Calculated properties

cubic Cu (Fm-3m), brittle cleavage along a (111) sheet of Li solutes occupying Cu lattice sites, 4.52 Li per nm² or 1 per 4 primitive cells of the plane, neutral cell, cut between atomic planes 2.06 Å apart; r²SCAN (remark: this method missed its lab check); change in relaxed work of separation per Li atom (bulk-to-surface segregation energy, negative if embrittling): -0.41 eV; relative change in relaxed W_sep vs. the pure crystal: -9.5 %